Q: What does PBE0-D3(BJ) give for the gas-phase reaction SnMe3(NHtBu) → SnMe3(NH2) + Me2C=CH2 (remark: not checked against measurements)?
A: The reaction enthalpy at 298 K is 68.8 kJ/mol and the reaction entropy at 298 K and 1 bar is 192 J/(mol K).

Q: What does detailed balance with unit sticking on rev-vdW-DF2 give for SiCl3OH adsorbed on Si-terminated Mo3Si(110) (remark: this method missed its lab check on binding energies)?
A: The log10 of the desorption rate constant in s⁻¹ (200 °C) is 11.5, the log10 of the desorption rate constant in s⁻¹ (300 °C) is 12.4 and the log10 of the desorption rate constant in s⁻¹ (400 °C) is 13.0.

Task: estimate the r2SCAN-D4//ωB97X-D3(BJ) result for the gas-phase negative-ion formation process WCl + e⁻ → Cl + W⁻ (remark: not checked against measurements).
Answer: thermochemical threshold energy at 0 K 3.55 eV

Task: estimate the ωB97M-V//ωB97X-D3(BJ) result for gaseous IrF3(NH2) (name: amidotrifluoroiridium) (remark: not checked against measurements).
Answer: vertical electron affinity 3.12 eV, adiabatic electron affinity 3.46 eV and anion vertical detachment energy 3.73 eV

Q: What does r2SCAN-D4//PBE0-D3(BJ) give for the gas-phase reaction GeH3(NiPr2) → GeH2 + HNiPr2 (remark: not checked against measurements)?
A: The activation enthalpy at 298 K (one step) is 191.3 kJ/mol.

Q: What does rev-vdW-DF2 give for an ordered monolayer of the carboxylic acid C19H38O2 (R-COOH → RCOO* + ½ H2, R = octadecyl) on (111) face of bare gold (4.58 × 10¹⁴ molecules/cm², 1 per cell) (remark: not checked against measurements; without the herringbone reconstruction)?
A: The reaction energy per molecule (from the uncoated surface and the gas, negative if favourable) is -1.20 eV, the reaction energy per area (from the uncoated surface and the gas, negative if favourable) is -5.5 eV/nm² and the work function of the uncoated surface is 5.44 eV.

Q: What does r2SCAN+rVV10//rev-vdW-DF2 give for the elementary step *Al(CH3)2 + *RhCl(CO)2 → *Al(CH3)2Cl + *Rh(CO)2 on the Rh(111) surface (remark: this method puts whole depositions too far uphill; the slab's lower magnetic state isn't used)?
A: The reaction energy (each species adsorbed separately) is -0.06 eV.

Task: estimate the r2SCAN meta-GGA result for MoSi2 (I4/mmm) (C11b structure, under a constant hydrostatic tension of 2 GPa, in tension along [100], other stresses relaxed, stress and strain counted from the hydrostatic state) (remark: past the first instability in r2SCAN).
Answer: volume change (at 15% tensile strain) 9.9 %, volume change (at 16.6% tensile strain) 10.6 %, volume change (at 17.5% tensile strain) 10.7 %, volume change (at 18.1% tensile strain) 10.8 %, volume change (at 18.8% tensile strain) 10.4 % and volume change (at 20% tensile strain) 9.6 %